We ran DFT (LDA) on a neutral Ti-on-Zn antisite defect (Ti_Zn) in tetragonal Ti₄Zn (I4/mmm, tetragonal) (25-atom cell) and found that its mean density of states in a window of roughly ±0.4 eV centred on EF is 1.382 states/eV per atom.

When Mn replacing Ru (Mn_Ru) in tetragonal RuSn₂ (I4/mcm, tetragonal) (1 in 8) is calculated with DFT-PBEsol, the mean density of states in a window of roughly ±0.4 eV centred on EF is 0.648 states/eV per atom, the spin polarization near the Fermi level is -10.19 %, the total spin magnetic moment of the cell is 3.399 μB and the highest spin magnetic moment among all atomic sites is 3.094 μB.

We ran BEEF-vdW on monoclinic AgCuFe₂Pd₆ (Cm, monoclinic) and found that its mean density of states in a window of roughly ±0.4 eV centred on EF is 0.746 states/eV per atom, its spin polarization near the Fermi level is -37.04 % and its highest spin magnetic moment among all atomic sites is 3.014 μB.

When Zn replacing Pt (Zn_Pt) in orthorhombic Au₃Pt (Pmm2, orthorhombic) (1 in 8) is calculated with HISS, the mean density of states in a window of roughly ±0.4 eV centred on EF is 0.268 states/eV per atom.

When Zn replacing Al (Zn_Al) in cubic Al₃Ti (1 in 24) is calculated with HSEsol, the mean density of states in a window of roughly ±0.4 eV centred on EF is 0.416 states/eV per atom.

When a neutral Sn-on-Si antisite defect (Sn_Si) (site 4 of 5) in monoclinic CSi₅Sn₂ (Pm, monoclinic) (32-atom cell) is calculated with optB86b-vdW, the mean density of states in a window of roughly ±0.4 eV centred on EF is 0.240 states/eV per atom.

When Sn replacing Ir (Sn_Ir) in orthorhombic IrSiTi (Pnma, orthorhombic) (1 in 8) is calculated with hybrid DFT (HSE06), the mean density of states in a window of roughly ±0.4 eV centred on EF is 0.394 states/eV per atom.

When Ca substituting for Ba in BaAuZn2Ga (I4mm) (1 in 5) is calculated with DFT (r2SCAN), the mean density of states in a window of roughly ±0.4 eV centred on EF is 0.442 states/eV per atom.

We ran DFT-PBEsol on cubic AlPd₇ (Fm3̄m, cubic) and found that its mean density of states in a window of roughly ±0.4 eV centred on EF is 1.140 states/eV per atom.

When TiRhCu4 (F-43m) is calculated with DFT-PBEsol, the mean density of states in a window of roughly ±0.4 eV centred on EF is 0.633 states/eV per atom.

When a neutral missing Si atom (v_Si) (site 2 of 3) in tetragonal PdPt₃Si₄Zr₂ (P4̄m2, tetragonal) (40-atom cell) is calculated with hybrid DFT (HSE06), the mean density of states in a window of roughly ±0.4 eV centred on EF is 0.338 states/eV per atom.

We ran HISS on tetragonal Ag₈Pt (I4/mmm, tetragonal) and found that its mean density of states in a window of roughly ±0.4 eV centred on EF is 0.207 states/eV per atom.

When Br replacing O (Br_O) in tetragonal CuO (P4₂/mmc, tetragonal) (1 in 16) is calculated with MGGAC, the mean density of states in a window of roughly ±0.4 eV centred on EF is 0.563 states/eV per atom.

We ran mBEEF on Cr on a lattice site (Cr_W) (12-fold site) in β-W (1 in 32) and found that its mean density of states in a window of roughly ±0.4 eV centred on EF is 0.440 states/eV per atom.

When Pd replacing In (Pd_In) in φ-AgIn₂ (1 in 16) is calculated with N12, the mean density of states in a window of roughly ±0.4 eV centred on EF is 0.391 states/eV per atom.

When neutral interstitial Li (Liᵢ) in monoclinic ordered Sn₀.₄Ge₀.₆ (C2/m, monoclinic) (30-atom cell) is calculated with DFT-PBEsol, the mean density of states in a window of roughly ±0.4 eV centred on EF is 0.222 states/eV per atom.

When tetragonal CuGa₄La₂Rh₃ (P4̄m2, tetragonal) is calculated with r²SCAN+SOC, the mean density of states in a window of roughly ±0.4 eV centred on EF is 0.662 states/eV per atom.

When tetragonal Al₂FeMnRh₄ (P4/mmm, tetragonal) is calculated with DFT-PBEsol, the mean density of states in a window of roughly ±0.4 eV centred on EF is 0.535 states/eV per atom, the spin polarization near the Fermi level is -21.14 % and the highest spin magnetic moment among all atomic sites is 3.628 μB.

We ran DFT-PBEsol on cubic Co₂GaIr (F4̄3m, cubic) and found that its mean density of states in a window of roughly ±0.4 eV centred on EF is 1.090 states/eV per atom, its spin polarization near the Fermi level is -64.43 % and its highest spin magnetic moment among all atomic sites is 1.736 μB.

When a neutral Ge vacancy in SrCoGe2 (R-3m) (32-atom cell) is calculated with DFT (r2SCAN), the mean density of states in a window of roughly ±0.4 eV centred on EF is 0.529 states/eV per atom, the spin polarization near the Fermi level is -39.78 % and the highest spin magnetic moment among all atomic sites is 1.183 μB.

When Sc replacing Zr (Sc_Zr) (site 1 of 3) in hexagonal HfN₆Zr₅ (P6̄m2, hexagonal) (1 in 20) is calculated with SG4, the mean density of states in a window of roughly ±0.4 eV centred on EF is 0.259 states/eV per atom.

When Ge replacing C (Ge_C) in trigonal CSc₂ (P3̄m1, trigonal) (25% Ge) is calculated with r²SCAN+D3(BJ), the mean density of states in a window of roughly ±0.4 eV centred on EF is 0.814 states/eV per atom.

When the neutral Te self-interstitial (Teᵢ) in hexagonal TeY₈ (P6̄2m, hexagonal) (27-atom cell) is calculated with DFT-PBEsol, the mean density of states in a window of roughly ±0.4 eV centred on EF is 1.202 states/eV per atom.

We ran BEEF-vdW on rhombohedral AuMg₂Pt (R3̄m, rhombohedral) and found that its mean density of states in a window of roughly ±0.4 eV centred on EF is 0.376 states/eV per atom.